Compound	System	Method	Maximum C-Ni-N angle [deg]
gaseous Ni(CO)3(py)⁺	doublet, cation of: tricarbonyl(pyridine)nickel	ωB97X-D3(BJ)	137